Crystal, Space group, Case, Functional, Remark, Result
a-SiO2 with a surface OH coverage of 4.1 per nm², -, "reaction MoOF4 → MoOF3* + F* at a full inhibitor layer of (dimethylamino)trimethylsilane (bound by SiMe3(NMe2) + H* → SiC3H9* + C2H7N; 2.8 per nm²), less one molecule per cell,, supercell area of 1.45 nm²", HSE06-D3(BJ)//r2SCAN+rVV10, not checked against measurements; one patch of a glass that a learned potential made; the slab has a lower form, ΔEr for forming the adsorbed products from the non-interacting reactants -0.74 eV
"one Ir atom on free-standing pristine monolayer h-BN, at 4% biaxial tension", -, where it lands, r2SCAN+rVV10, this method missed its lab check, out-of-plane distance from the centre plane of the sheet 1.95 Å
InGaZnO4, P2/m, "point defect Pt_Ga, ordered cation arrangement, net magnetization 0 μB (q = +1), 1 μB (q = 0)", r2SCAN, a lower electronic state was found; such values missed their lab check, "structural relaxation energy of the q = +1 state from the atomic positions of the q = 0 state 0.85 eV; Huang–Rhys factor in charge state +1, starting from the geometry of charge state 0 21; effective phonon energy ħΩ in charge state +1, along the +1/0 configuration coordinate 34 meV; structural relaxation energy of the q = 0 state from the atomic positions of the q = +1 state 0.94 eV; Huang–Rhys factor in charge state 0, starting from the geometry of charge state +1 26; effective phonon energy ħΩ in charge state 0, along the +1/0 configuration coordinate 30 meV"
single Mg adatom on free-standing monolayer h-BN containing a B monovacancy with its 3 edge atoms substituted by O, -, -, r2SCAN+rVV10, this method missed its lab check, "binding energy at the most stable site, relative to the free atom (positive = bound) 0.17 eV; saddle-point energy for passing through, measured from the free-atom limit 2.45 eV; most favourable site energy per Mg atom relative to bulk Mg 1.64 eV; ETS for penetration vs. bulk Mg 4.26 eV; relative energy of the deepest site (zero: adatom on pristine sheet) -0.03 eV; transition-state energy for passing through the sheet, relative to an adatom on the pristine sheet 2.59 eV"
P6₃mc phase of ZnO with 2.08% of its zinc atoms replaced by antimony (8.8×10²⁰ cm⁻³), -, "ordered doping, neutral 3m-symmetry centers, lattice parameters constrained to undoped r2SCAN values, excluding spin-orbit coupling", TASK on r2SCAN geometries, "not checked against measurements; another form is close in energy, and other methods may prefer it", "shift of the valence band maximum on doping, referenced to the host atomic cores 0.029 eV; Bloch character retained by the valence band edge 84 %; VBM weight on Sb 0.0 %; doping-induced conduction band edge shift (aligned at the host cores) 0.218 eV; Bloch character retained by the conduction band edge 82 %; atom-projected weight of Sb at the conduction band edge EC 5.6 %"
monoclinic HfO2, -, "(H_i + N_O) complex, most favourable atomic arrangement for each defect charge", HSE06, the pair may not be bound; its two charges lie on unlike sites or axes; not checked against measurements, "charge-state transition level (0/−2) referenced to the VBM 4.58 eV; dε(0/-2)/dP, referenced to the VBM 13 meV/GPa; d[EC − ε(0/-2)]/dP -13 meV/GPa"
amorphous Ga-Zn oxide (Ga:Zn = 1:1), -, "Zn atom (bonded to 4 O; 3.69 Å from the defect) at an O vacancy (charge 0; the missing O was bonded to 2 Ga and 1 Zn; nearest metals Ga at 1.4 Å, Zn at 1.8 Å, Ga at 2.1 Å, Ga at 3.3 Å and Zn at 3.3 Å)", LAK on r2SCAN geometries, such values missed their lab check; a learned potential made the glass, ⁶⁷Zn quadrupole coupling constant (C_Q) 23.9 MHz
the gas-phase reaction Ti(NMe2)4(SMe2) → Ti(NMe2)4 + Me2S, -, -, r2SCAN-D4//PBE0-D3(BJ), not checked against measurements; a ligand is only loosely held, DH_298 (bond dissociation enthalpy) 16.2 kJ mol⁻¹